Computed values

According to HSE06, the Pd_Si–Hᵢ center in diamond cubic Si (charge 0, spin 1/2, about C1 symmetry, nucleus: Si with 4 Si at 2.35 to 2.36 Å, 3.85 Å from the atom with the most spin) (remark: the isotropic part lacks core polarization) has an A_iso(²⁹Si) of -19.9 MHz and a silicon-29 dipolar hyperfine coupling constant (A∥ − A_iso)/2 of -3.64 MHz.